Q: What does DFT (r2SCAN) give for orthorhombic NiSnY (space group #62)?
A: The bulk modulus is 97 GPa.

Q: What does r²SCAN+rVV10 give for rhombohedral In<sub>2</sub>NiTe<sub>4</sub> (space group #166)?
A: The theoretical energy band gap is 0.52 eV.

Task: estimate the DFT (r2SCAN) result for Ni9Ge (space group P4/mmm) (remark: the magnetic order is undecided).
Answer: maximum on-site magnetic moment 0.86 Bohr magnetons, magnetic polarization J 0.52 T, magnitude of the spin polarization at the Fermi level 72 % and ferromagnetic stabilization energy relative to the lowest competing magnetic order 0.0 meV per magnetic atom

Q: What does r²SCAN+rVV10 give for trigonal In<sub>2</sub>Se<sub>5</sub>Si (space group #164)?
A: The ρ is 5.66 g/cm^3, the energy relative to competing phases is 256 meV atom⁻¹, the cohesive energy of the solid is 3.31 eV per atom and the density of states at the Fermi level is 0.18 per eV per atom.

Task: estimate the DFT (r2SCAN) result for cubic AlCu<sub>2</sub>Ti (space group #225).
Answer: bulk modulus 150 GPa

Q: What does DFT (r2SCAN) give for triclinic Ag<sub>3</sub>HO<sub>8</sub>Se<sub>2</sub> (space group #1)?
A: The magnetic moment per atom is 0.00 μ_B/atom.

Task: estimate the DFT (r2SCAN) result for triclinic Al<sub>8</sub>Fe<sub>4</sub>La (space group #1).
Answer: V/N 15.4 Å^3/atom

Q: What does r²SCAN+rVV10 give for monoclinic Br<sub>3</sub>Sc<sub>2</sub> (space group #12)?
A: The ρ is 3.94 g/cm^3, the energy relative to competing phases is -18 meV atom⁻¹ and the cohesive energy of the solid is 4.20 eV per atom.